First-principles data

r2SCAN meta-GGA gives an In atom (bonded to 5 O; 3.09 Å from the defect) at interstitial H (charge +1; as a hydroxyl; nearest metals In at 2.7 Å, Zn at 2.8 Å, In at 2.8 Å, In at 3.1 Å and In at 3.1 Å) in amorphous InGaZnO<sub>4</sub> generated with a cooling rate of 270 K/ps (remark: not checked against measurements; a learned potential made the glass; includes a lasting rearrangement of the glass; without the cell's charged background, about 0.2 eV higher per unit of positive charge; with the core hole its sign may differ) an initial-state In 1s core-level binding energy shift relative to the In average in the defect-free film of 0.10 eV and a defect-induced initial-state shift in the In 1s binding energy of the same atom of -0.38 eV.